DFT results

Formula & Symmetry & Case & Functional & Remark & Result \\
\hline
cubic Cu (copper) & Fm-3m & Zn substituting for Cu at the unstable stacking fault for 1/2[1-10] slip on (110) & RPBE on r2SCAN geometries & not checked against measurements & ΔE_seg (site adjacent to the fault plane, nearest position, negative = segregation favored) -0.050 eV \\
hexagonal MgCo6Ge6 (magnesium cobalt germanide) & P6/mmm & DFT-r2SCAN optimised crystal structure & PBEsol + Boltzmann transport with a constant mean free path & the same calculation in r2SCAN missed its lab check; so anisotropic that a polycrystal's value can lie far from the mean & weak-field ordinary Hall coefficient at 295 K with the magnetic field along the a axis 1.29 ×10⁻¹⁰ m³/C; low-field ordinary R_H (295 K, H ∥ c) -8.03 ×10⁻¹⁰ m³/C; directional mean of the ordinary Hall coefficient for ω_cτ ≪ 1 at 295 K (R_H < 0 for electrons) -1.82 ×10⁻¹⁰ m³/C \\
a-In–Ga–Zn–O with cation ratio In:Ga:Zn = 2:1:2 & - & O atom (neighbours Zn at 1.95 Å (which has 4 O), In at 2.17 Å (5 O), In at 2.23 Å (6 O), In at 2.23 Å (4 O); 3.13 Å from the defect) at an O vacancy holding one H (charge 0; as H on metal; the missing O was bonded to 2 In and 1 Zn; nearest metals Zn at 1.8 Å, In at 2.1 Å, In at 2.4 Å, Zn at 2.9 Å and Ga at 3.6 Å) & DFT-r2SCAN & a learned potential made the glass; this form is never the stable one in HSE06 & spin-up minus spin-down s-electron count in the atomic PAW sphere 0.005 electrons; p-orbital spin population in the atom's PAW sphere 0.061 electrons \\
Ru & P63/mmc & adsorbed atomic Cl on the (0001) surface, unreconstructed, with the B step (close-packed, with a triangular microfacet), on the vicinal (01-19) surface with terraces 10.5 Å wide on average, between A and B steps in turn, one Cl per 8.1 Å of step, with Cl in the terrace's middle, in an hcp hollow, bonded to 3 Ru of the terrace & r2SCAN+rVV10 on rescaled PBEsol geometries & not checked against measurements & E − E(most stable terrace site) 0.08 eV \\